Calculated properties

compound; symmetry; case; theory; remark; result
zinc-blende indium phosphide; -; In antisite on the P site, charge -1, spin 1/2, about Cs symmetry, nucleus: In with 3 P at 2.58 Å and 1 In at 2.63 Å, 2.63 Å from the atom with the most spin; PBEsol on HSE06 geometries; the isotropic part lacks core polarization; "isotropic part of the ¹¹⁵In hyperfine interaction -92.8 MHz; axial hyperfine parameter b for indium-115 (with A∥ = a + 2b) 0.69 MHz"
α-quartz SiO2; P3221; Zr on Si's site next to a vacancy of O, net spin 0 μB at charge +2 and 1 μB at charge +1, in a metastable form at charge +1; r2SCAN; "it has rearranged away from the named sites; one charge is never the lowest (negative U); an unsure charge correction; one vibration describes it poorly; such values missed their lab check"; "mean number of phonons emitted (Huang–Rhys factor) on relaxing in charge state +2 from the charge +1 geometry 39; effective phonon energy at charge +2, +2/+1 configuration coordinate 25 meV; mean number of phonons emitted (Huang–Rhys factor) on relaxing in charge state +1 from the charge +2 geometry 64; effective phonon energy at charge +1, +2/+1 configuration coordinate 24 meV; emission linewidth at 0 K for hole capture by the +1 charge state 0.48 eV"
Si0.5Ge0.5(100)-(2×1), with one Cl on each dimer atom; -; "Al atom (in CH3AlCl; bonded to C and Cl, and to 2 Cl of the surface) of reacted AlMe2Cl (split into CH3AlCl2 (with Cl from the slab, on Cl) and CH3 (on Si)), coverage 0.82 per nm²"; r2SCAN+rVV10; "one random arrangement of the alloy; other products may be lower"; "d_Al-C 1.93 Å; d_Al-Cl 2.12 Å; minimum Al–Cl bond distance to the substrate 2.17 Å; longest Al–Cl bond length to the surface 2.37 Å; z − z(top heavy atom of the adsorbate-free surface) 1.3 Å"
SiC (4H polytype, (0001) surface, each top Si singly H-terminated); -; etch step (*C)3Si• + Br2(g) → (*C)3SiBr + Br(g) (the dangling bond taking Br from Br2), in-plane cell area of 0.98 nm²; RPBE//r2SCAN+rVV10; "r2SCAN+rVV10 missed its lab check on barriers; no saddle was found; on the hexagonally stacked one of this polytype's two terraces; semilocal DFT tends to lower or remove radicals' barriers"; overall reaction barrier, taken as the greatest climb from any state to a later one on the energy profile including desorption 0.14 eV
N substituting for O near the SiO2/Al0.25Ga0.75N interfaces on both polar faces; -; 1.1 Å into a-SiO2 from interface 1, where SiO2 meets the metal-polar (0001) face of Al0.25Ga0.75N, neighbours: 1 Al, 1 Si; HSE06; "one site in one model; one charge is only metastable; this method missed its lab check"; "+3/+2 trap level above the Al0.25Ga0.75N valence band edge -0.18 eV; E_C − E_t (+3/+2, Al0.25Ga0.75N) 3.90 eV; defect level (+3/+2) above E_V of a-SiO2 0.81 eV; energy from the +3/+2 transition level up to the amorphous SiO2 CBM 6.66 eV"
TiN(100) slab, bare before N was replaced by 3 Cl at 1.4 per nm²; -; recoil ejection of TiCl from the surface, outward kick normal to the surface on all of TiCl including shared ligands, 4 Ti-N and 3 Cl-Ti bonds to the surface, Ti 2.53 Å below the highest atom, A = 0.71 nm², T = 0 K; r2SCAN+rVV10 on r2SCAN geometries; not checked against measurements; energy cost of removing a neutral TiCl group with both fragment and surface held rigid 9.78 eV
Si2Cl6 on hydroxylated β-Ga2O3(010) with 5.8 μ1-OH and 5.8 bridging OH per nm²; -; molecularly adsorbed at 0.73 per nm²; r2SCAN+rVV10; "partly dissociated, with a bond stretched by over 18%; at best metastable, as a reacted form is lower in r2SCAN+rVV10; a bond of the surface opens"; "Bader net charge on the adsorbed molecule or its fragments 0.04 e; adsorption-induced vacuum level shift 1.05 eV"
monoclinic hafnium oxide; -; Rh replacing Hf, charge +2, spin 3/2, about C1 symmetry, nucleus: O with 3 Hf at 2.05 to 2.12 Å, 5.18 Å from the atom with the most spin; HSE06; a lower, rearranged state exists; "¹⁷O HFC principal value A_ii (lowest in magnitude) 0.52 MHz; ¹⁷O principal hyperfine coupling constant (middle by magnitude) 0.85 MHz; ¹⁷O A-tensor eigenvalue of largest magnitude -13.5 MHz; core correction A_1c to the ¹⁷O Fermi-contact hyperfine coupling 4.04 MHz"